Computed values

1. PdTi2ScN [I4/mcm, no. 140]: DFT (PBEsol) density of states within about 0.2 eV of the Fermi energy 0.571 states/eV per atom, isotropic shear modulus μ (Hill approximation) 83.60 GPa, modulus of elasticity (Hill average) 216.2 GPa, elastic stiffness coefficient c11 300.8 GPa, elastic stiffness coefficient c12 105.6 GPa, elastic stiffness coefficient c13 122.8 GPa
2. NbIrPb [F-43m]: DFT-LDA atomic volume 20 Å^3/atom
3. KCs2OI [P4/mmm, no. 123]: vdW-DF3-opt1 (remark: without LO-TO splitting) highest-frequency Γ mode without LO–TO splitting 203 cm-1
4. Ca2RbCsP2 [P4mm, no. 99]: r2SCAN meta-GGA directionally averaged hole effective mass (harmonic mean) 0.951 m_e
5. Mg4HgS2Se3 [R3m]: PET-OMAD-S (machine-learned potential) lowest optical phonon frequency at Γ (imaginary shown as negative) 21.45 cm-1
6. CoVGe [P6_3/mmc, no. 194], -0.8% biaxial strain parallel to (0001): PET-OMAD-S (machine-learned potential) strain energy 2.177 meV/atom, average in-plane stress (tensile positive) -3.538 GPa
7. AlCuPt [Imm2, no. 44]: optPBE-vdW density of states within about 0.2 eV of the Fermi energy 0.299 states/eV per atom, average Fermi velocity 9.141 10⁵ m/s, direction-averaged Drude plasma frequency 7.069 eV, orientationally averaged ρλ figure of merit 9.471 10⁻¹⁶ Ω m²
8. Ga2Au2ZrBa [Amm2, no. 38]: DFT (PBEsol) calculated band gap 0.0 eV
9. HgBeZn2S2Se2 [P2], +1.5% shear strain between [001] and [010]: evGW@r2SCAN calculated band gap 2.4 eV
10. In4GaAs2P3 [R3m]: HISS atomic volume 25 Å^3/atom
11. ThK2Br6 [P-31m, no. 162]: HSE06+D3(BJ) CBM effective mass 1.55 m_e
12. α-V2Zn2O7 [C2/c, no. 15], +3% biaxial strain parallel to (001): HSE06+BSE ground-state direct-exciton binding energy 1.267 eV, excitation energy of the lowest-lying bright excitonic state 2.959 eV, index of refraction n at a wavelength of 589 nm accounting for electron-hole attraction 2.158
13. CuBiS2 [R-3m]: SCAN+rVV10 calculated band gap 1.0 eV; vs measured: CuBiS2 (Pnma): band gap = 1.65 eV (approximate value)
14. Si2Sb2Te3Se3 [P1, no. 1]: DFT-LDA atomic volume 28 Å^3/atom
15. AgGaSn [Fmmm]: DFT (PBEsol) heat of formation 0.0 eV atom⁻¹
16. In2Sc3Y2N7 [R3m, no. 160], -4.5% biaxial strain parallel to (0001): r2SCAN meta-GGA atomic volume 12 Å^3/atom
17. Au3AgPd4 [R-3m, no. 166]: SevenNet-l3i5 (machine-learned potential) heat of formation -0.1 eV atom⁻¹
18. Al2Ru [Fddd, no. 70], +1% biaxial strain parallel to (100): r2SCAN meta-GGA lowest optical phonon frequency at Γ (imaginary shown as negative) 131.9 cm-1
19. In4Ag2Sc [P4/mmm, no. 123]: r2SCAN meta-GGA electron-phonon resistivity at 300 K 17 μΩ-cm
20. PdRbCsH4 [P-4n2, no. 118]: MACE-MPA-0 (machine-learned potential) compression modulus 16 GPa
21. Sn2Pb3Se2Te3 [R3m]: MACE-MPA-0 (machine-learned potential) (remark: without LO-TO splitting) highest-frequency Γ mode without LO–TO splitting 152 cm-1
22. O [Cmcm], at 3 GPa: rVV10 lowest optical phonon frequency at Γ (imaginary shown as negative) 142.8 cm-1
23. Sn2Mg [C2/m, no. 12]: HSE06 hybrid DFT (remark: doubtful: it includes the strain energy of another functional's geometry) heat of formation 0.0 eV atom⁻¹
24. ZnSiN2 [P3m1, no. 156], at p = 12 GPa: DFT (PBEsol) atomic volume 10 Å^3/atom
25. PtAuGa [P63/mmc], on the lattice of PtNiGa: DFT (PBEsol) density of states within about 0.2 eV of the Fermi energy 0.303 states/eV per atom
26. InZnMg [F-43m, no. 216]: r2SCAN meta-GGA density of states within about 0.4 eV of the Fermi energy 0.334 states/eV per atom
27. YLa3O [Pm-3m, no. 221], at p = 0.5 GPa: HSE12s calculated band gap 0.0 eV
28. TaAlBa2O6 [Fm-3m, no. 225]: mTASK (remark: doubtful) directionally averaged hole effective mass (harmonic mean) 1.221 m_e
29. AgCuCdSnSe4 [I-4]: DFT (PBEsol) (remark: without LO-TO splitting) highest-frequency Γ mode without LO–TO splitting 221 cm-1
30. AlGa3P2Sb2 [R3m, no. 160], -2.4% [11-20] uniaxial strain: r2SCAN meta-GGA (remark: without LO-TO splitting) highest-frequency Γ mode without LO–TO splitting 434 cm-1
31. Zn2NaCsP2 [P4mm, no. 99]: DFT (PBEsol) CBM effective mass 0.12 m_e
32. HfV4Zr [F-43m, no. 216], with the lattice vectors of ZrV4W: HSE06 hybrid DFT (remark: without LO-TO splitting) highest-frequency Γ mode without LO–TO splitting 216 cm-1